When an O atom (bonded to 1 In, 1 Ga and 1 Zn; 3.42 Å from the defect) at an O vacancy holding one H (charge +1; as H on metal; the missing O was bonded to 2 In, 1 Ga and 1 Zn; nearest metals Ga at 2.0 Å, In at 2.0 Å, In at 2.5 Å, Zn at 2.8 Å and Zn at 3.5 Å) in amorphous InGaZnO4 of low density (4.75 g/cm³) is calculated with DFT-r2SCAN (remark: such values missed their lab check; a learned potential made the glass), the quadrupole coupling C_Q of ¹⁷O is 5.59 MHz and the field-gradient asymmetry η is 0.14.